At the HISS+SOC level, a MgTe₂(010) slab [Pnnm, orthorhombic] (7.0 Å slab) shows a calculated lowest direct bandgap of 1.708 eV.
At the r2SCAN level, Hf incorporated on the Ti sublattice (10-fold site) in Ti₃Bi [C2/c, monoclinic] (1 out of 24) shows a density of states within about 0.4 eV of the Fermi energy of 0.991 states/eV per atom.
At the PBEsol level, the (001) surface of TiNb2Ru6Al3 [Immm] (12.9 Å film) shows a WF of 4.62 eV.
At the rev-vdW-DF2 level, V₂TaNb₂C₅ [C2/m, monoclinic] (remark: doubtful: it includes the strain energy of another functional's geometry) shows a formation energy per atom of -0.59 eV per atom.
According to r2SCAN, the (110) surface of ZrAuZn2 [Fm-3m] (6.7 Å film) has a WF of 4.24 eV.
According to PBEsol, the (010) surface of TiGa2F8 [C2/m] (10.3 Å film) has a valence band maximum below the vacuum level of 6.74 eV.
According to LDA, P incorporated on the S sublattice (site 3 of 7) in TaMo₃S₇Se [P3m1, trigonal] (1 out of 28) (remark: doubtful: it includes the strain energy of another functional's geometry) has a substitution energy E_sub of 2.39 eV.
At the rSCAN level, a neutral Si-on-Sn antisite (site 2 of 3) in Sn3Ge2Si3 [Pmm2] (32-atom cell) shows a calculated E_LUMO − E_HOMO of 0.000 eV.
At the HSE06 level, the (11-20) surface of Sc4InBiN2 [P-6m2] (6.6 Å film) (remark: doubtful: it includes the strain energy of another functional's geometry) shows a surface energy γ of 1.20 J m-2.
According to LDA, a substitutional Ir impurity (site 2 of 2) in 4H-Ge (1 out of 32) (remark: doubtful) has a total magnetic moment per cell of 0.004 Bohr magnetons and a highest spin moment of any atom of 0.000 Bohr magnetons.
According to r2SCAN+rVV10, Hf₂ZrCrN₄ [Pmmm, orthorhombic] has a net spin moment of 0.36 μB/atom.
According to r2SCAN, Ge substituting for As (site 2 of 2) in In3N2As [P3m1] (1 in 6) (remark: doubtful: the moment doesn't fit the electron count, so bands are partly filled on this k-mesh) has a total magnetic moment per cell of 0.748 Bohr magnetons and a highest spin moment of any atom of 0.089 Bohr magnetons.
According to r2SCAN+rVV10, Cd incorporated on the Cu sublattice in CoCuF₆ [C2/m, monoclinic] (1 out of 4) has a lattice constant a of 4.855 Å, a lattice constant b of 8.203 Å, a lattice parameter c of 4.875 Å, a mean dopant–neighbour distance over the 6 closest atoms of 2.197 Å and a volume change per atom of 3.886 %.
At the r2SCAN+SOC level, PdAu₃ [P6₃/mmc, hexagonal] shows a density of states within about 0.2 eV of the Fermi energy of 0.312 states/eV per atom.
According to HSE06, a SrZn₂As₂(101) slab [I4/mmm, tetragonal] (11.5 Å slab) has a surface energy γ of 0.54 J m-2.
At the HSE06 level, a neutral missing O atom (site 1 of 3) in KGaCr₂O₈ [C2/m, monoclinic] (cell size N_atoms = 36) (remark: doubtful: differences from other cells or methods may come from unequal k-meshes, smearings or other settings) shows a highest spin moment of any atom of 1.506 Bohr magnetons.
At the r2SCAN level, a Ti₆GeSi₂(101̄0) slab [P6̄2m, hexagonal] (11.9 Å slab) shows a density of states within about 0.2 eV of the Fermi energy of 0.855 states/eV per atom.
At the PBEsol level, Ge₂Si [I4₁/amd, tetragonal] shows a cell volume per atom of 21.9 A^3/atom.
According to r2SCAN, Co₄Sb₄Te₃S [P1, triclinic] has a calculated energy gap of 0.00 eV.
According to r2SCAN, Mn incorporated on the Ge sublattice in post-perovskite MgGeO₃ [Cmcm, orthorhombic] (1 out of 6) has a total magnetic moment per cell of 3 Bohr magnetons and a highest spin moment of any atom of 2.639 Bohr magnetons.
According to r2SCAN, ScNb₂B₆ [P6/mmm, hexagonal] has a cell volume per atom of 9.4 A^3/atom.
At the PET-OMat-S (machine-learned potential) level, Ti3Ni3Ge2Si [P-62m] shows a formation energy per atom of -0.69 eV per atom.
At the rVV10 level, a 2D sheet of RhTeBr [C2/m, monoclinic] (1L) shows an electron effective mass m* of 0.37 mₑ.
According to r2SCAN, Sr₃AlO [Pm3̄m, cubic] has a formation energy per atom of -1.27 eV per atom.